Computed values

uncovered (111) face of rhodium, surface Rh atom (bonded to 9 Rh, and to Cl of the adsorbate; level with the adsorbate-free surface's top heavy atom; one of 5 alike) beside reacted SiCl4 (split into Cl3Si (on Rh) and Cl (on Rh)), adsorbate coverage of 1.01 per nm² by RPBE ΔSCF on r2SCAN+rVV10 geometries (remark: its lab check passed, but had no case like this; other products may be lower) → core-level Rh 3d5/2 binding energy (from the Fermi level, calibrated to one measured line) 306.86 eV, core-level Rh 3d5/2 binding-energy shift (relative to the substrate's own line) -0.36 eV